Computed values

compound, space group, theory, remark, Ti3MoNi2–Ti3ReNi2 mixing energy (P4/mmm endmembers as reference) [meV atom⁻¹]
Ti6ReMoNi4, I4/mmm, r2SCAN meta-GGA, doubtful: the cell and its end members may not have kept one structure, -4.194